Simulation summary

Crystal; Symmetry; Case; Theory; Remark; E_f [eV]
PtPd3Cu3; R-3; neutral Pd-on-Pt antisite defect, 28-atom host supercell, chemical potentials taken from the elemental phases; r2SCAN+SOC; doubtful: it includes the strain energy of another functional's geometry; 0.08
ZrWGe; Pnma; neutral Ge vacancy, 24-atom cell, from the pure elements; hybrid DFT (HSE06); doubtful: it includes the strain energy of another functional's geometry; 3.90
CaRhGa3; I4mm; neutral Ga-on-Rh antisite defect, 25-atom host supercell, chemical potentials taken from the elemental phases; MACE-MPA-0 (machine-learned potential); -; 0.84
NbWS2Se2; P3m1; neutral Se vacancy (site 4 of 4), 48-atom cell, from the pure elements; DFT (LDA); doubtful: it includes the strain energy of another functional's geometry; 2.29
Ga3PAsSb; P1; neutral P vacancy (site 1 of 2), 24-atom host supercell, chemical potentials taken from the elemental phases; hybrid DFT (HSE06); -; 3.56
ZrSnPt2S8; P3m1; neutral S vacancy (site 5 of 8), 36-atom host supercell, chemical potentials taken from the elemental phases; DFT (LDA); doubtful: it includes the strain energy of another functional's geometry; 2.26
Ca2Au4AgAl3; P-4m2; neutral interstitial O atom, 30-atom host supercell, chemical potentials taken from the elemental phases; DFT (LDA); doubtful: it includes the strain energy of another functional's geometry; -4.02
Hg5O4Cl2; Ibam; neutral O self-interstitial, 44-atom host supercell, chemical potentials taken from the elemental phases; DFT (r2SCAN); -; 1.46
Mg2TiGa; P4/mmm; neutral Ga-on-Mg antisite, 32-atom cell, from the pure elements; DFT-PBEsol; -; -0.83
Sc5Si2Sb; Fmmm; neutral Si-on-Sb antisite defect, 32-atom host supercell, chemical potentials taken from the elemental phases; DFT (r2SCAN); -; 0.73
TiNbC; R3m; neutral Ti vacancy (site 1 of 2), 24-atom cell, from the pure elements; MACE-MPA-0 (machine-learned potential); -; 4.15
Si3Ge2Sn; I-4m2; neutral Sn vacancy, 30-atom host supercell, chemical potentials taken from the elemental phases; DFT (r2SCAN); -; 1.54